[DFT-PBE] InP, +2% biaxial strain in the (001) plane, other dimensions held: mean distance to the closest neighbouring atom = 2.617 Å, minimum distance from P to its nearest neighbors = 2.617 Å, longest P–X distance (X = first-shell neighbor) = 2.617 Å
[PET-OMat-S+D3(BJ) (machine-learned potential)] Cu₂InGaO₄ (space group Pnnm): cell volume per atom = 12.5 A^3/atom